* F5Hg5O2 in C2/m, monoclinic: r2SCAN+rVV10 current spin polarization P (majority minus minority) 0.00 %, rms Fermi velocity 7.37 10⁵ m/s, min. plasma freq. over all directions 2.68 eV, resistivity × mean free path (ρλ) 42.3 10⁻¹⁶ Ω m², best-axis ρλ product 38.5 10⁻¹⁶ Ω m², resistivity–mean free path product along the least favorable axis 48.3 10⁻¹⁶ Ω m²